First-principles data

| Formula | Symmetry | Case | Theory | Remark | Result |
|---|---|---|---|---|---|
| fluorinated monoclinic HfO2(-111) with a surface F density of 18.3 × 10¹⁴ cm⁻² | - | N atom (bonded to 2 C and Zr, and to Hf of the surface; one of 2 alike) of intact adsorbed Zr(NMe2)4, coverage 0.76 per nm² | HSE06 ΔSCF on r2SCAN+rVV10 geometries | its lab check passed, but had no case like this; the surface is metastable, as it has a lower form; a bond of the surface opens | E_B(N 1s) (adsorbate-free surface E_vac = 0, calibrated to one experimental line) 405.05 eV |
| adsorbed BH3 on Mo(321) with preadsorbed I at 6.3 atoms/nm² | - | 1.11 nm² cell | rev-vdW-DF2 | this method missed its lab check on clean surfaces | E_ad (negative = bound) -2.22 eV; shift in adsorption energy vs. the clean surface (positive if weaker) 0.66 eV |
| H-decorated O vacancy near the interface of amorphous HfO2 on amorphous In2O3 | - | 5.4 Å into the amorphous HfO2 from interface 1 | r²SCAN | one site in one model; the defect moves or rebonds away from this site; a lower structure may be missing; the passivant doesn't stay bonded at the defect; includes a wider rearrangement of the stack; not checked against measurements | E_bind of H (isolated-atom reference, positive = stable against loss of the atom), E_F at the amorphous In2O3 VBM 4.48 eV; dissociation energy for release of a free H atom, E_F at midgap of a-In2O3 3.91 eV; H binding energy with E_F at the conduction band edge of a-In2O3 (free-atom reference, positive = bound) 3.35 eV |
| H transfer to the surface (SiH3CH3* → SiH2CH3* + H*) on the Si-terminated NbSi2(10-12) slab with a preadsorbed Br layer of 6.5 atoms nm⁻² | - | 1.53 nm² cell | rev-vdW-DF2 | the surface itself rearranges | length of the breaking Si-H bond in the transition state 2.29 Å; absolute value of the transition-state imaginary frequency, frozen slab 278 cm^-1; net QTAIM charge on the adsorbate in the transition state -0.64 e; zero-point energy contribution to the forward activation barrier -0.09 eV |
| Y_i in amorphous Ta50Si20N30 | - | relaxed from the largest voids, mean over sites | PBEsol on r2SCAN geometries | the same calculation in r2SCAN missed its lab check; a learned potential made the glass; other atoms move most in some hops; some hops don't start from their lowest state; an estimate, as the glass settled further at some sites; single hops understate the barrier to diffusion | transition-state solution energy for the easiest hop, relative to bulk yttrium 1.65 eV |
| N substituting for O near the a-Al2O3/a-InGa3Zn2O8 interface | - | 6.3 Å into the amorphous InGa3Zn2O8 from interface 1, at a site bonded to 1 Ga + 2 In + 1 Zn, Fermi level at the VBM of amorphous InGa3Zn2O8, against N2 molecules and O2 molecules | HSE06 | one site in one model; includes a wider rearrangement of the stack; its depth differs with its charge; not checked against measurements | formation energy (q = +2) 0.31 eV |
| cubic diamond (carbon) | - | substitutional sulfur atom, charge -1, spin 1/2, about C2v symmetry, nucleus: C with 4 C at 1.52 to 1.55 Å, 3.75 Å from the atom with the most spin, mean of 4 alike | HSE06 | probably depends on the cell's size | ¹³C isotropic hyperfine parameter a_iso 26.7 MHz; axial component b of the carbon-13 hyperfine tensor (A∥ = a + 2b) 1.03 MHz; Voronoi spin population of the atom 0.012 electrons; integrated s spin density inside the atomic PAW sphere 0.004 electrons; net p-electron spin within the atom's projector augmented-wave sphere 0.005 electrons |
| MoN | Pnma | Ar migration by the interstitial mechanism, at rest Ar takes a site of N and pushes that atom out, in the fastest direction, along [010], under 1 bar of Ar, as if the solution stayed dilute and no compound formed | RPBE + harmonic transition-state theory on rescaled r2SCAN geometries and vibrations | not checked against measurements; the defect's cell may have distorted, which slightly raises its energy; the small cell strains the interstitial, raising its energy; the barrier along one axis is at rougher settings; one hop wasn't confirmed by a DFT saddle, so a barrier may be higher | log₁₀[Φ/(atoms m⁻¹ s⁻¹)] at 100 °C -184.9; log₁₀[Φ/(atoms m⁻¹ s⁻¹)] at 400 °C -96.1; log₁₀[Φ/(atoms m⁻¹ s⁻¹)] at 800 °C -54.9 |
| Zn2SnO4 (P4122) with 6.25% of the Zn sites occupied by Ge (1.5×10²¹ cm⁻³) | - | periodic array of neutral dopants, site beside 4 O, at the undoped r2SCAN lattice, site symmetry 2, no spin-orbit coupling | TASK on r2SCAN geometries | not checked against measurements; another form is close in energy, and other methods may prefer it; one dopant per cell can't show mixed charge states | number of mobile carriers per dopant in the bands of the host 0.00 |
| amorphous oxide of In and Ga in the atomic ratio 1:5 | - | Ga atom (bonded to 5 O; 3.75 Å from the defect) at interstitial H (charge -1; as a hydroxyl; nearest metals Ga at 2.2 Å, Ga at 2.4 Å, In at 2.7 Å, In at 3.0 Å and Ga at 3.2 Å) | r²SCAN | not checked against measurements; a learned potential made the glass; metals trap two of the electrons, and in HSE06 such forms are almost never as stable as charge +1; includes a lasting rearrangement of the glass; without the cell's charged background, about 0.2 eV higher per unit of positive charge; with the core hole its sign may differ | initial-state chemical shift of the Ga 1s binding energy from its mean in the defect-free film -0.12 eV; defect-induced initial-state shift in the Ga 1s binding energy of the same atom 0.12 eV |
| an adlayer of SiCl on Rh(100) | - | 1.16 nm² cell | rev-vdW-DF2 | at best metastable in rev-vdW-DF2; a forced packing, past saturation | work function for an areal density of 11.2 adsorbates per nm² 5.13 eV; q_Bader per adsorbate (average, 11.2 nm⁻²) 0.81 e |
| Al(CH3CH(CH2)CH3)2F/Al-terminated D0₂₃-ZrAl3(110) | - | - | detailed balance with unit sticking on r2SCAN+rVV10//rev-vdW-DF2 | the same calculation in rev-vdW-DF2 missed its lab check on binding energies; some starts fell apart, so it may be short-lived | log₁₀ of the desorption rate coefficient in s⁻¹ at 200 °C -1.6; log₁₀ of the desorption rate coefficient in s⁻¹ at 300 °C 1.9; log₁₀ of the desorption rate coefficient in s⁻¹ at 400 °C 4.4 |
| amorphous In-Ga-Zn-O (In:Ga:Zn = 10:1:1) | - | In atom (bonded to 6 O; 3.91 Å from the defect) at interstitial H (charge +1; as a hydroxyl; nearest metals Zn at 2.5 Å, In at 2.7 Å, In at 2.8 Å, In at 2.8 Å and In at 3.4 Å) | LAK on r2SCAN geometries | such values missed their lab check, which had only other elements; a learned potential made the glass | C_Q (e²qQ/h) of ¹¹⁵In -168 MHz |
| AlH3(N(CH3)3)* on Al/Rh-terminated RhAl(110) precovered with 3.0 PF3 nm⁻² | - | 1.01 nm² cell | rev-vdW-DF2 | this method missed its lab check on clean surfaces | E_ad (negative = bound) -3.03 eV |
| alpha-quartz silicon dioxide | - | zirconium-for-silicon substitution adjacent to a gallium-for-silicon substitution, charge 0, spin 1/2, about C1 symmetry, nucleus: Zr with 4 O at 1.90 to 2.05 Å, part of the defect, 2.05 Å from the atom with the most spin | HSE06 | HSE06, which gave the structure, may spread the hole too far | f-orbital spin population in the atom's PAW sphere 0.001 electrons |
| a single Pd adatom at an A step (with a square microfacet) of Hf(0001) | - | - | PBEsol | the same calculation in r2SCAN+rVV10 missed its lab check on metal adatoms | adatom adsorption energy at the lower step edge, referenced to the isolated atom (negative if bound) -6.032 eV |